Simulation summary

* Ti4Ir3 (P-1): r2SCAN density ρ 12.20 g/cm³, signed distance to the hull of all other phases (positive above) 22 meV atom⁻¹, E_coh 6.59 eV atom⁻¹, DOS at EF 0.54 per eV per atom